With LAK on r2SCAN geometries, we obtain for an In atom (neighbours O at 2.08, 2.19, 2.21, 2.22, 2.30 and 2.33 Å; nearest metal Ga at 2.96 Å; 6.39 Å from the defect) at an O vacancy holding one H (charge 0; as H on metal; the missing O was bonded to 1 In and 3 Zn; nearest metals Zn at 1.7 Å, Zn at 1.9 Å, Zn at 2.6 Å, In at 2.7 Å and Ga at 3.2 Å) in amorphous InGaZnO4 (remark: a learned potential made the glass; this form is never the stable one in HSE06) a l = 0 component of the spin population in the atom's PAW augmentation sphere of 0.001 electrons, a spin-up minus spin-down p occupancy of the atom's PAW sphere of 0.000 electrons and a d-projected spin population within the atomic PAW sphere of 0.000 electrons.

Calculations on octafluorocyclobutane adsorbed on α-quartz SiO2(0001) with 9.7 geminal silanols per nm² (adsorbed without dissociation, 0.70/nm²) with r2SCAN+rVV10 (remark: this method missed its lab check) yield an adsorption energy, negative when adsorption is favourable of -0.37 eV.